{"formula": "NiMn2Cr", "sg": "P4/mmm", "xc": "MEAM (force field)", "elastic constant C11 [GPa]": 153.2, "elastic constant C12 [GPa]": 167.5, "elastic constant C13 [GPa]": 142.9, "elastic constant C33 [GPa]": 177.5, "elastic constant C44 [GPa]": 88.28}